Calculated properties

Calculations on WMoN2 in P3m1 (+1.5% biaxial strain in the (0001) plane, other dimensions held) with LDA yield a calculated energy band gap of 0.00 eV.